DFT results

compound, symmetry, theory, remark, highest spin moment of any atom [μ_B]
Gd2Y6Rh5B12, C2/m, PBE+U, -, 6.910
tetragonal NiPd2Zn, "P4/mmm, #123", PBE, doubtful, 0.291
monoclinic Li2VO3, "Cc, #9", HSEsol, -, 0.817
monoclinic CuFeTa2O7, "C2, #5", TPSS, -, 3.905